Computed values

compound & symmetry & functional & result \\
\hline
trigonal MgP2Zn2 & P-3m1 & HSE06 + spin-orbit coupling & undoped conductivity σ divided by scattering time τ at 600 K 8.1e-05 ×10¹⁸ per Ω m s; undoped conductivity σ divided by scattering time τ at 900 K 0.0082 ×10¹⁸ per Ω m s \\
C14 HfAl2 & P63/mmc & HSE06 + spin-orbit coupling & undoped conductivity σ divided by scattering time τ at room temperature 81 ×10¹⁸ per Ω m s; undoped conductivity σ divided by scattering time τ at 600 K 97 ×10¹⁸ per Ω m s; undoped conductivity σ divided by scattering time τ at 900 K 110 ×10¹⁸ per Ω m s \\